Computed values

compound  symmetry  case  method  density of states within about 0.4 eV of the Fermi level [states/eV per atom]
Ti4TaGe3  C2/c  As substituting for Ge (next to 2 Ge and 8 Ti), 1 in 12  HSE  0.487
orthorhombic La2ScZn3Ga4  C222  Sn_Zn defect (4-fold site), 1 in 9  r2SCAN+SOC  0.384